Computed values

crystal  system  method  remark  log10 of the equilibrium fractional coverage by the intact molecule, ignoring reactions (400 °C)
amorphous TiO2 with 4.1 OH per nm²  MoCl5 adsorbed on a full inhibitor layer of bis(dimethylamino)dimethylsilane (bound by SiMe2(NMe2)2 + H* → SiC4H12N* + C2H7N; 2.0 per nm²), 1.46 nm² cell, gas at 10 Pa  transition-state theory on r2SCAN+rVV10  not checked against measurements; one patch of a glass that a learned potential made; the adsorbed precursor is ionized, so this holds only at about one per cell; with estimated vibrations  -6.7